{"compound": "the reaction Mo(NH)Br* → Mo(NH)* + Br* on Mo/N-terminated β-Mo2N(001)", "method": "harmonic transition-state theory on r2SCAN+rVV10//rev-vdW-DF2", "remark": "the same calculation in rev-vdW-DF2 missed its lab check on barriers; the program warned about an electronic state; the saddle has no imaginary mode on a rigid slab", "log10 of the reverse rate constant in s⁻¹ at 300 °C, per site at unit coverages": 11.3}
{"compound": "loss of one I atom from adsorbed CH2CH2I to the Rh(111) surface, leaving C2H4* and I*", "method": "harmonic transition-state theory on rev-vdW-DF2", "remark": "this method missed its lab check on barriers; no saddle, as the path falls straight to the products; a reactant or product has no intact minimum", "log10 of the reverse rate constant in s⁻¹ at 300 °C, per site at unit coverages": -0.5}